First-principles data

formula; case; method; remark; ΔE‡ relative to the separated reactants [eV]
(001)-oriented monoclinic HfO₂ with an aminated surface of 3.8 NH₂ bridges and 3.8 OH bridges per nm²; reaction Ru(tmm)(CO)3 → Ru(tmm)(CO)2* + CO (Ru(tmm)(CO)3 = tricarbonyl(trimethylenemethane)ruthenium), surface cell area 1.06 nm²; optB88-vdW//r²SCAN+rVV10; "r2SCAN+rVV10 missed its lab check on barriers; a lower path may exist; the slab has a lower form"; 0.89